First-principles data

CuAlTi2O6 in R3, #146 (-2.25% biaxial strain in the (0001) plane, other dimensions held) was studied in AM05+U (remark: doubtful), where its harmonic mean of the directional hole effective masses equals 4.822 m_0.
ordered W0.5Mo0.5SSe in P-6m2, #187 (at 2 GPa) was studied in PBE+D3(BJ), where its relative volume change equals -3.297 %.
MgPb in Pmma, #51 (-1% uniaxial strain along [010]) was studied in PET-OMat-S (machine-learned potential), where its mean atomic volume equals 26 Å³/atom.
Within DFT (PBEsol), TaMoN in I-4m2 is found to have an enthalpy of formation of -0.8 eV atom⁻¹.
Within DFT (PBEsol), a sheet of ZnSnBr6 (+1% biaxial strain in its plane) is found to have a strain energy per atom of 0.716 meV atom⁻¹ and a mean normal membrane stress (tension positive) of 0.298 N/m.
Ca6As3Br2Cl in P31m, #157 was studied in PBE0@PBE, where its computed Eg^dir equals 3.125 eV.
Sr2BiTaO6 in Pmm2, #25 (at 4 GPa) was studied in PET-OMAD-S+D3(BJ) (machine-learned potential), where its mean atomic volume equals 15 Å³/atom.
zinc-blende tin carbide was studied in DFT (PBEsol), where its effective mass of electrons equals 0.08 m_0.
AgScO2 in I41/amd, #141 was studied in GW (G0W0@PBEsol), where its computed Eg^dir equals 2.962 eV.
Within CHGNet 0.3.0+D3(BJ) (machine-learned potential), ScIn2GaN4 in Cmmm (+1.2% biaxial strain in the (001) plane) is found to have a mean atomic volume of 12 Å³/atom.
HfZrN2 in C2/m (C2/m order with 58% unlike pairs) was studied in SevenNet-l3i5 (machine-learned potential), where its mean atomic volume equals 12 Å³/atom.
SrHfO3 (strontium hafnate) in Cmcm, #63 was studied in AM05, where its computed bandgap energy equals 4.0 eV. As measured, SrHfO3 (cubic perovskite, Pm-3m) has a band gap of 6.1 eV.
HgGa3 in P63/mmc was studied in SevenNet-0 (machine-learned potential) (remark: doubtful: it relaxed to a cell whose proportions differ from the given one's by over 8%), where its mean atomic volume equals 21 Å³/atom.
Within DFT (PBE), S in P3121 is found to have a bulk modulus B of 15 GPa. Measurements on S (orthorhombic, Fddd) find a bulk modulus of 7.7 GPa.
B2 BeCo was studied in DFT (PBEsol), where its magnetic moment per atom equals 0.2 μB/atom.
TaGaP in P-62m was studied in DFT (PBE), where its mean atomic volume equals 16 Å³/atom.
LuYAl2O6 in R32 was studied in HSE06@PBE, where its computed bandgap energy equals 7.3 eV.
L12 Fe3Ni was studied in PET-OMat-S (machine-learned potential), where its polycrystalline longitudinal elastic wave velocity vl equals 4.680 km/s, its polycrystalline shear wave velocity equals 2.742 km/s and its Debye temperature from elastic constants equals 414.1 K.
ordered Ca0.5Sr0.5NbO3 in P4/mmm, #123 was studied in r2SCAN meta-GGA, where its mean atomic volume equals 13 Å³/atom.
Within MACE-MPA-0 (machine-learned potential), a 2D sheet of PTeAsSe2 (+1.5% uniaxial strain in its plane, at right angles to a shortest lattice vector) (remark: doubtful: it relaxed to a cell whose proportions differ from the given one's by over 8%) is found to have a strain energy per atom of 0.119 meV atom⁻¹ and a uniaxial stress (tension positive) of 0.034 N/m.
Within DFT (PBEsol), Sr3Sn2O7 in Cmcm, #63 is found to have an enthalpy of formation of -2.4 eV atom⁻¹.
half-Heusler NiZnSb was studied in PET-OMat-S (machine-learned potential) (remark: without LO-TO splitting), where its highest optical phonon frequency at Γ equals 195 cm-1.
Within r²SCAN+rVV10, PtSe2 (platinum diselenide) in P63/mmc, #194 (remark: doubtful: it includes the strain energy of another functional's geometry) is found to have an enthalpy of formation of 0.0 eV atom⁻¹.
SnCd2Se3 in I4/mmm, #139 (-1.2% biaxial strain in the (100) plane) was studied in PET-OMAD-S (machine-learned potential), where its mean atomic volume equals 23 Å³/atom.
PbCaHf2O6 in P4/mmm, #123 was studied in B3LYP, where its computed bandgap energy equals 4.9 eV.
Within HSE06@PBE, ordered In0.25Al0.75N in Cm, #8 (+0.5% uniaxial strain along [001]) is found to have a computed bandgap energy of 3.5 eV.
LiMnNbO4 in Imma was studied in optB88-vdW (remark: not the ground state; doubtful: it includes the strain energy of another functional's geometry), where its enthalpy of formation equals -2.3 eV atom⁻¹.
Within PET-MAD-S 1.6 (machine-learned potential), ordered In0.5Ga0.5Sb in R-3m, #166 is found to have a mean atomic volume of 26 Å³/atom.
HfCo5NiGe6 in Cmm2, #35 (at 15 GPa) was studied in DFT (PBEsol), where its mean density of states in a window of roughly ±0.4 eV centred on EF equals 0.654 states/eV per atom, its spin polarization near the Fermi level equals 1.61 % and its highest spin magnetic moment among all atomic sites equals 0.101 Bohr magnetons.
Within DFT-LDA, MnFe3Ge8 in C222 (+1% uniaxial strain along [010]) is found to have a magnetic moment per atom of 0.3 μB/atom.
Within r2SCAN meta-GGA, PtCu2 in I4/mmm, #139 is found to have a mean density of states in a window of roughly ±0.2 eV centred on EF of 0.332 states/eV per atom and a mean magnitude of the group velocity on the Fermi surface of 8.719 10⁵ m/s.
ordered W0.25Mo0.75S2 in Pmm2, #25 (-1.2% biaxial strain in the (010) plane) was studied in GFN1-xTB (tight binding) (remark: doubtful: it relaxed to a cell whose proportions differ from the given one's by over 8%), where its mean atomic volume equals 17 Å³/atom.